{"compound": "LiBiI4", "space_group": "Imma", "system": "+1% biaxial strain in the (001) plane", "method": "DFT-r2SCAN", "me* [m₀]": 0.40}
{"compound": "ordered Ba₀.₅Ca₀.₅HfO₃", "space_group": "P4/mmm", "method": "DFT-PBEsol", "me* [m₀]": 0.47}